Simulation summary

Compound  System  Theory  Remark  Result
a-In-Ga-O (cation ratio In:Ga = 1:5)  Ga atom (bonded to 5 O; 3.79 Å from the defect) at an O vacancy holding one H (charge -1; as H on metal; the missing O was bonded to 1 In and 2 Ga; nearest metals Ga at 1.6 Å, Ga at 2.0 Å, In at 2.2 Å, Ga at 3.3 Å and Ga at 3.3 Å)  r2SCAN  such values missed their lab check; a learned potential made the glass; metals trap two of the electrons, and in HSE06 such forms are almost never as stable as charge +1  quadrupole interaction constant C_Q of the ⁷¹Ga nucleus 16.6 MHz; asymmetry parameter η of the electric field gradient tensor 0.70
amorphous oxide with a metal composition of In:Ga:Zn = 3:2:1  Ga atom (bonded to 4 O; 3.55 Å from the defect) at an O vacancy holding one H (charge -1; as H on metal; the missing O was bonded to 1 In and 2 Ga; nearest metals Ga at 1.8 Å, In at 2.4 Å, Ga at 2.8 Å, In at 3.4 Å and Ga at 3.5 Å)  LAK on r²SCAN geometries  such values missed their lab check; a learned potential made the glass; it may ionize in a larger cell; metals trap two of the electrons, and in HSE06 such forms are almost never as stable as charge +1  quadrupole interaction constant C_Q of the ⁷¹Ga nucleus 17.8 MHz
amorphous oxide with a metal composition of In:Ga:Zn = 1:4:1  Ga atom (bonded to 4 O; 3.72 Å from the defect) at an O vacancy (charge 0; the missing O was bonded to 1 In, 2 Ga and 1 Zn; nearest metals Ga at 1.5 Å, Zn at 1.8 Å, In at 2.3 Å, Ga at 2.8 Å and Zn at 3.1 Å)  LAK on r²SCAN geometries  such values missed their lab check; a learned potential made the glass  quadrupole interaction constant C_Q of the ⁷¹Ga nucleus 5.2 MHz
a-Ga-Zn-O (cation ratio Ga:Zn = 1:1)  Ga atom (bonded to 4 O; 3.83 Å from the defect) at an O vacancy holding one H (charge +1; as H on metal; the missing O was bonded to 1 Ga and 3 Zn; nearest metals Zn at 1.9 Å, Zn at 1.9 Å, Ga at 2.0 Å, Zn at 2.4 Å and Zn at 3.7 Å)  r2SCAN  such values missed their lab check; a learned potential made the glass  quadrupole interaction constant C_Q of the ⁷¹Ga nucleus -14.3 MHz; asymmetry parameter η of the electric field gradient tensor 0.73